Q: What does HSE06 on r²SCAN geometries give for helium interstitial at the 30° Shockley partial in Si [Fd-3m, #227] (Burgers vector 1/6⟨112⟩, line along ⟨110⟩, glide plane (111), core structure: glide set, with its core atoms paired along the line, one defect per 15.4 Å of line) (remark: not checked against measurements)?
A: The most stable charge state at the dislocation core with the Fermi level at mid-gap is 0.00 e and the ground-state charge of the defect in bulk material away from the dislocation, EF at the middle of the band gap is 0.00 e.

Task: estimate the HSE06 on r²SCAN geometries result for nickel on the gallium sublattice at the Ga-core 30° Shockley partial dislocation in GaP [F-43m, #216] (Burgers vector 1/6⟨112⟩, line along ⟨110⟩, glide plane (111), core structure: glide set, with its core atoms paired along the line, one defect per 15.4 Å of line) (remark: not checked against measurements).
Answer: most stable charge state at the dislocation core with the Fermi level at mid-gap 0.00 e, ground-state charge of the defect in bulk material away from the dislocation, EF at the middle of the band gap -1 e, ε(+2/0) − E_VBM,bulk at the core 0.74 eV, ε(0/-1) − E_VBM,bulk at the core 1.61 eV, ε(0/-1) − E_VBM in the bulk 0.38 eV and ε(-1/-2) − E_VBM in the bulk 1.64 eV